First-principles data

Bi5SbTe3Se6, sheet by PET-OMat-S (machine-learned potential) → enthalpy of mixing from the two-dimensional end members Bi<sub>5</sub>SbTe<sub>9</sub> and Bi<sub>5</sub>SbSe<sub>9</sub> of the same structure type 16.20 meV/atom
Bi<sub>5</sub>SbTe<sub>8</sub>Se, ultrathin sheet by r²SCAN → enthalpy of mixing from the two-dimensional end members Bi<sub>5</sub>SbTe<sub>9</sub> and Bi<sub>5</sub>SbSe<sub>9</sub> of the same structure type 6.233 meV/atom